With DFT-r2SCAN, we obtain for B₅N₄Sb (Imm2) a mass density of 4.749 g/cm3, a mean nearest-neighbour distance of 1.685 Å, a lattice constant a of 2.648 Å, a b of 16.01 Å, a c of 3.825 Å and a mean distance between the antimony site and the 4 closest atoms of 2.326 Å.

Calculations on Ni₂PdPtW₂ (P4mm) with DFT-r2SCAN yield a mass density of 15.87 g/cm3, a mean nearest-neighbour distance of 2.627 Å, a lattice constant a of 2.692 Å, a c of 11.36 Å and a mean distance between the palladium site and the 12 closest atoms of 2.768 Å.

With DFT-HSE06, we obtain for CaAu2SiSe4 (I222) a mass density of 5.820 g/cm3, a mean nearest-neighbour distance of 2.412 Å, a lattice constant a of 6.496 Å, a b of 7.150 Å, a c of 9.559 Å and a mean distance between the calcium site and the 8 closest atoms of 3.309 Å.

Calculations on MgHfZnCd (I4/mmm) with DFT-r2SCAN yield a mass density of 8.306 g/cm3, a mean nearest-neighbour distance of 2.878 Å, a lattice constant a of 9.219 Å and a c of 7.161 Å.

Calculations on GaMnSi (Pnma) with DFT-HSE06 yield a mass density of 7.071 g/cm3, a mean nearest-neighbour distance of 2.432 Å, a lattice constant a of 6.092 Å, a b of 3.035 Å, a c of 7.762 Å and a mean distance between the gallium site and the 14 closest atoms of 2.681 Å.

With DFT-r2SCAN, we obtain for NbP2 (P6/mmm) a mass density of 5.802 g/cm3, a mean nearest-neighbour distance of 2.531 Å, a lattice constant a of 4.135 Å, a c of 2.994 Å and a mean distance between the phosphorus site and the 3 closest atoms of 2.387 Å. In the lab, NbP2 (C2/m) shows a density of 5.392 g/cm³ (X-ray).

Calculations on TiNb2AlC2 (P63/mmc) with DFT-r2SCAN yield a mass density of 6.029 g/cm3, a mean nearest-neighbour distance of 2.282 Å, a lattice constant a of 3.096 Å, a c of 18.89 Å and a mean distance between the niobium site and the 3 closest atoms of 2.157 Å.

With DFT-HSE06, we obtain for H8Ni3P2O12 (P21/c) a mass density of 3.477 g/cm3, a mean nearest-neighbour distance of 1.333 Å, a lattice constant a of 8.959 Å, a b of 4.568 Å, a c of 10.46 Å and a β (conventional cell) of 102.0 °.

With DFT-PBEsol, we obtain for PbZr (I4₁/amd) a mass density of 10.71 g/cm3, a mean nearest-neighbour distance of 3.045 Å, a lattice constant a of 4.307 Å, a c of 9.975 Å and a mean distance between the zirconium site and the 12 closest atoms of 3.212 Å.

With DFT-r2SCAN, we obtain for As₄B₃Ga₃P₂ (P3m1) a mass density of 4.813 g/cm3, a mean nearest-neighbour distance of 2.158 Å, a lattice constant a of 3.638 Å, a c of 18.16 Å and a mean distance between the P site and its first-shell neighbors of 2.151 Å.

Calculations on STe₃Zn₄ (R3m) with DFT-r2SCAN yield a mass density of 5.351 g/cm3, a mean nearest-neighbour distance of 2.526 Å, a lattice constant a of 4.206 Å, a c of 41.09 Å and a mean distance between the zinc site and the 4 closest atoms of 2.576 Å.

With HSE06+D3, we obtain for Mg2In2S3Te2 (P-3m1) a mass density of 4.447 g/cm3, a mean nearest-neighbour distance of 2.558 Å, a lattice constant a of 4.047 Å, a c of 16.57 Å and a mean distance between the In site and its first-shell neighbors of 2.373 Å.

Calculations on IrSbTe (P2₁/c) with DFT-r2SCAN yield a mass density of 10.52 g/cm3, a mean nearest-neighbour distance of 2.638 Å, a lattice constant a of 6.698 Å, a b of 6.439 Å, a c of 6.687 Å and a β (conventional cell) of 104.8 °. Experimentally, IrSbTe (pyrite type, P213) has a density of 11.2 g/cm³ (298 K, ordered, X-ray density).

With DFT-r2SCAN, we obtain for Rh4PtSi2 (R-3m) a mass density of 10.96 g/cm3, a mean nearest-neighbour distance of 2.444 Å, a lattice constant a of 4.017 Å, a c of 21.56 Å and a mean distance between the platinum site and the 8 closest atoms of 2.680 Å.

With DFT-r2SCAN, we obtain for CoFePd₅ (R3m) a mass density of 10.84 g/cm3, a mean nearest-neighbour distance of 2.621 Å, a lattice constant a of 2.732 Å, a c of 46.02 Å and a mean distance between the palladium site and the 12 closest atoms of 2.735 Å.

With DFT-PBEsol, we obtain for Fe₂O₅Y₂ (P4₂/m) a mass density of 6.025 g/cm3, a mean nearest-neighbour distance of 1.994 Å, a lattice constant a of 6.208 Å, a c of 5.285 Å and a mean distance between the iron site and the 4 closest atoms of 1.904 Å.

With DFT-r2SCAN, we obtain for bismuth nickelate (BiNiO₃) (R3̄c) a mass density of 9.549 g/cm3, a mean nearest-neighbour distance of 2.019 Å, a lattice constant a of 5.445 Å, a c of 12.83 Å and a mean distance between the bismuth site and the 9 closest atoms of 2.569 Å.

Calculations on AlCu₄Zn (P1̄) with DFT-r2SCAN yield a mass density of 7.822 g/cm3, a mean nearest-neighbour distance of 2.553 Å, a lattice constant a of 2.681 Å, a b of 4.513 Å, a c of 6.676 Å and a mean distance between the aluminum site and the 12 closest atoms of 2.590 Å.

With DFT-r2SCAN, we obtain for Hf₃Sn (Pm3̄n) a mass density of 12.62 g/cm3, a mean nearest-neighbour distance of 2.863 Å, a lattice constant a of 5.562 Å and a mean distance between the hafnium site and the 14 closest atoms of 3.232 Å.

With DFT-PBEsol, we obtain for AuCr₂Ni (P4/mmm) a mass density of 11.67 g/cm3, a mean nearest-neighbour distance of 2.558 Å, a lattice constant a of 3.618 Å, a c of 3.910 Å and a mean distance between the gold site and the 12 closest atoms of 2.628 Å.

Calculations on chalcopyrite zinc germanium arsenide with DFT-PBEsol yield a mass density of 5.325 g/cm3, a mean nearest-neighbour distance of 2.440 Å, a lattice constant a of 5.661 Å, a c of 11.20 Å and a mean distance between the zinc site and the 4 closest atoms of 2.437 Å. Measurements on ZnGeAs2 (I-42d) find a density of 5.26 g/cm³ (298 K, pycnometry) and a = 5.672, c = 11.153 Å (chalcopyrite, 298 K).

With DFT-r2SCAN, we obtain for Hg₄SSeTe₂ (C2) a mass density of 7.693 g/cm3 and a mean nearest-neighbour distance of 2.667 Å.

Calculations on CaCl₅Fe (C2/c) with DFT-r2SCAN (remark: not the ground state) yield a mass density of 2.507 g/cm3, a mean nearest-neighbour distance of 2.415 Å, a lattice constant a of 10.93 Å, a b of 7.751 Å, a c of 9.389 Å and a β (conventional cell) of 114.6 °.

With DFT-r2SCAN, we obtain for Pb2Ge3C (P3m1) a mass density of 7.305 g/cm3, a mean nearest-neighbour distance of 2.318 Å, a lattice constant a of 4.061 Å, a c of 10.25 Å and a mean distance between the Pb site and its first-shell neighbors of 2.623 Å.